Computed values

Task: estimate the PBEsol result for Sn2Ag6Ca [P4/mmm, no. 123] (using the SrAg6Sn2 cell parameters).
Answer: mean distance to the nearest neighbour 2.849 Å and mean distance from the Ca site to its 16 nearest neighbours 3.614 Å

Task: estimate the r2SCAN result for Sn8PtNi7 [P-3m1, no. 164] (-2.25% uniaxial deformation along [1-100], cell otherwise fixed).
Answer: mean distance to the nearest neighbour 2.557 Å, shortest distance from Ni to its first shell of neighbours 2.549 Å and longest distance from Ni to its first shell of neighbours 2.645 Å

Task: estimate the PBEsol result for Mn2BaAs2O [P4/mmm, no. 123] (magnetic moments in a 120° spiral).
Answer: mean distance to the nearest neighbour 2.399 Å

Task: estimate the r2SCAN result for ordered Pd4Te0.5S0.5 [P-4, no. 81] (applied [110]–[001] shear of +1.5%).
Answer: mean distance to the nearest neighbour 2.428 Å, shortest distance from Pd to its first shell of neighbours 2.389 Å and longest distance from Pd to its first shell of neighbours 2.571 Å

Q: What does HSE06 give for a sheet of ordered SnSe0.5Te0.5 (in-plane εxx = εyy = -1%)?
A: The mean distance to the nearest neighbour is 2.782 Å, the height between the outermost atoms is 2.877 Å, the shortest distance from Te to its first shell of neighbours is 2.908 Å and the longest distance from Te to its first shell of neighbours is 3.292 Å.

Task: estimate the PBEsol result for SnMgPb2Se2S2 [Pm, no. 6] (using the Pb2CdSnSe2S2 cell parameters).
Answer: mean distance to the nearest neighbour 2.831 Å and mean distance from the Mg site to its 6 nearest neighbours 2.785 Å

Task: estimate the r2SCAN result for SnIrBa [P4/nmm, no. 129] (using the BaIrGe cell parameters).
Answer: mean distance to the nearest neighbour 2.862 Å and mean distance from the Sn site to its 4 nearest neighbours 2.605 Å

Task: estimate the r2SCAN+rVV10 result for VMnSe5 [P21/m] (on the lattice of NbMnSe5).
Answer: mean distance to the nearest neighbour 2.449 Å and mean distance from the V site to its 8 nearest neighbours 2.617 Å

Q: What does r2SCAN give for PoSe3 [Im-3m] (+2.25% biaxial strain in the (001) plane, other dimensions held)?
A: The mean distance to the nearest neighbour is 2.960 Å, the shortest distance from Se to its first shell of neighbours is 2.960 Å and the longest distance from Se to its first shell of neighbours is 3.027 Å.

Q: What does HSE06 give for NaS [Cmce] (+2.25% shear strain between [100] and [010])?
A: The mean distance to the nearest neighbour is 2.444 Å, the shortest distance from S to its first shell of neighbours is 2.116 Å and the longest distance from S to its first shell of neighbours is 2.116 Å.

Q: What does HSE06 give for Ta3Ba4NaO12 [Im-3m, no. 229] (applied [110]–[001] shear of +4.5%)?
A: The mean distance to the nearest neighbour is 2.158 Å, the shortest distance from O to its first shell of neighbours is 1.887 Å and the longest distance from O to its first shell of neighbours is 2.070 Å.

Q: What does r2SCAN give for SnPbSeTe [Pmm2, no. 25] ((001)-plane biaxial strain: +2.4%, cell clamped out of plane)?
A: The mean distance to the nearest neighbour is 3.035 Å, the shortest distance from Pb to its first shell of neighbours is 3.024 Å and the longest distance from Pb to its first shell of neighbours is 3.339 Å.